We ran ωB97M-V with measured sublimation enthalpies on the reaction Mo(PhEt)2(g) + 8 N2H4(g) → Mo(s) + 16 HCN(g) + 18 H2(g) (PhEt: ethylbenzene) (remark: this method missed its lab check) and found that its 298 K reaction enthalpy is 13.67 eV.
We ran transition-state theory on r²SCAN+rVV10 on the reaction [C2H3O2]* + Hf(NMe2)4 → NMe2* + [C2H3O2]Hf(NMe2)3* (Hf(NMe2)4 = tetrakis(dimethylamido)hafnium) at a full inhibitor layer of acetic acid (bound by AcOH + OH* → C2H3O2* + H2O; 5.4 per nm²), less one molecule per cell, on OH-terminated amorphous Al2O3 (7.2 OH nm⁻²) (10 Pa gas pressure, 1.11 nm² cell) (remark: not checked against measurements; in the adsorbed product the ligand only bridges to the surface; one patch of a glass that a learned potential made; the product can fall back, so it assumes a further step that takes 1 s; the reference layer relaxed to a lower form; the slab has a lower form; with estimated vibrations) and found that its log10(net TOF / s⁻¹) at 150 °C, without competing reactions is -15.3, its log10(net TOF / s⁻¹) at 250 °C, without competing reactions is -13.7 and its log10(net TOF / s⁻¹) at 350 °C, without competing reactions is -14.0.